Calculated properties

Formula	Symmetry	Case	Functional	Result
CGaMo2 MAX phase	-	-	PBEsol+DMFT	maximum long-time d-shell magnetic moment in the paramagnetic phase 0.083 Bohr magnetons; largest instantaneous d-shell moment m_inst 1.747 Bohr magnetons; mass enhancement factor 1.098
VMnIrNi	Pmmm	-	PBEsol+DMFT	maximum long-time d-shell magnetic moment in the paramagnetic phase 2.248 Bohr magnetons; largest instantaneous d-shell moment m_inst 2.875 Bohr magnetons
Al3Nb	Pm-3m, #221	-	PBEsol+DMFT	maximum long-time d-shell magnetic moment in the paramagnetic phase 0.131 Bohr magnetons; largest instantaneous d-shell moment m_inst 1.705 Bohr magnetons; mass enhancement factor 1.070
Br7IMg2Nb2	Cm, #8	-	PBEsol+DMFT	maximum long-time d-shell magnetic moment in the paramagnetic phase 1.174 Bohr magnetons; largest instantaneous d-shell moment m_inst 1.845 Bohr magnetons
Mo2Si4TaV	Pmm2, #25	-	PBEsol+DMFT	maximum long-time d-shell magnetic moment in the paramagnetic phase 0.304 Bohr magnetons; largest instantaneous d-shell moment m_inst 1.888 Bohr magnetons; mass enhancement factor 1.180
FeSe	P6_3/mmc, #194	-	PBEsol+DMFT	maximum long-time d-shell magnetic moment in the paramagnetic phase 1.411 Bohr magnetons; largest instantaneous d-shell moment m_inst 2.146 Bohr magnetons; mass enhancement factor 2.981
NiPb2YZn	I-4m2, #119	-	PBEsol+DMFT	maximum long-time d-shell magnetic moment in the paramagnetic phase 0.042 Bohr magnetons; largest instantaneous d-shell moment m_inst 0.930 Bohr magnetons; mass enhancement factor 1.154
RhY2	R-3m, #166	using the La2Rh cell parameters	PBEsol+DMFT	maximum long-time d-shell magnetic moment in the paramagnetic phase 0.031 Bohr magnetons; largest instantaneous d-shell moment m_inst 1.155 Bohr magnetons; mass enhancement factor 1.005
NbOsP	F-43m, #216	-	PBEsol+DMFT	maximum long-time d-shell magnetic moment in the paramagnetic phase 0.000 Bohr magnetons; largest instantaneous d-shell moment m_inst 1.640 Bohr magnetons
Pt5Rh	Cmmm, #65	-	PBEsol+DMFT	maximum long-time d-shell magnetic moment in the paramagnetic phase 0.295 Bohr magnetons; largest instantaneous d-shell moment m_inst 1.306 Bohr magnetons; mass enhancement factor 1.084
NbTaB2	Pmc21	-	PBEsol+DMFT	maximum long-time d-shell magnetic moment in the paramagnetic phase 0.000 Bohr magnetons; largest instantaneous d-shell moment m_inst 1.677 Bohr magnetons; mass enhancement factor 1.036
Al5CaRh	P4/mmm, #123	-	PBEsol+DMFT	maximum long-time d-shell magnetic moment in the paramagnetic phase 0.000 Bohr magnetons; largest instantaneous d-shell moment m_inst 1.095 Bohr magnetons; mass enhancement factor 1.010